1. Cu3Ni2Y2(100) surface (C2/m), 13.2 Å slab: r²SCAN+rVV10 specific surface energy 1.4 J/m^2